DFT results

We ran RPBE at r²SCAN's lattice on a pair made of a nitrogen atom occupying an oxygen lattice site and a nitrogen atom occupying an oxygen lattice site in rhombohedral lanthanum aluminate (C1-symmetric defect with net charge +3) and found that its bond length N-N (at the defect) is 1.199 Å.
When a pair made of a nitrogen atom occupying an oxygen lattice site and a nitrogen atom occupying an oxygen lattice site in β-gallium oxide (C2/m) (charge +2, 3-fold O site, inversion-only Ci symmetry) is calculated with RPBE at r²SCAN's lattice, the bond length N-N (at the defect) is 1.249 Å.
We ran DFT (r2SCAN) on N on O's site next to N on O's site in HfZrO4 (Pc) (polar orthorhombic phase, Hf and Zr in alternate (001) planes, charge +3, at a 3-fold site of O and a 4-fold site of O, C1 symmetry) and found that its bond length N-N (at the defect) is 1.171 Å and its net spin moment is 1 μB.
We ran PBEsol at r²SCAN's lattice on a pair made of a nitrogen interstitial and a hafnium atom occupying an aluminum lattice site in wurtzite aluminum nitride (charge state 0, Cs symmetry) and found that its bond length N-N (at the defect) is 1.485 Å.
When a pair made of a nitrogen interstitial and a tin atom occupying a gallium lattice site in wurtzite gallium nitride (P6_3mc) (q = 0, point group C1, approximately Cs) is calculated with RPBE at r²SCAN's lattice, the bond length N-N (at the defect) is 1.577 Å.